- Al4PN3 (Pm-3m): vdW-DF3-opt2 theoretical energy band gap 0.59 eV
- Cd3Zn3Te4Se2 (Cm): HSE06 mean interatomic distance between tellurium and its 4 nearest neighbouring atoms 2.731 Å
- (100)-oriented ordered Mg0.5Hg0.5S surface (Pna21), slab thickness = 10.6 Å: PBEsol surface energy per unit area 0.38 J/m2
- In6N2AsPSb2 (Cm): HSE06 formation energy from the elements 0.14 eV/atom
- P4N6O (Pnnm), Sb_P (next to 4 N), 1 out of 16: DD-r²SCANH theoretical widest gap in the density of states around EF 5.731 eV, theoretical highest occupied to lowest unoccupied eigenvalue gap 5.731 eV
- V2Cr2GaSe8 (Imm2), (110) surface, 15.1 Å film: HSEsol (remark: doubtful: this k-mesh is coarse for a metal) ionisation energy 6.11 eV
- zirconium oxide (C2/m), V_Zr[0] (site 2 of 2), 36 atoms per supercell: PBEsol (remark: doubtful: two programs disagree under PBEsol) net spin magnetisation per cell 4 μ_B, largest local spin magnetic moment μ_spin 0.605 μ_B
- Mo2GaC MAX phase (P63/mmc), Sn_Ga, 1 out of 8: HSE06 D(E) averaged from about 0.4 eV below to about 0.4 eV above EF 0.456 states/eV per atom